ordered TiSnS2.5Se1.5 (No. 6)
functional: r2SCAN+D3(BJ)
formation energy: -0.9 eV/atom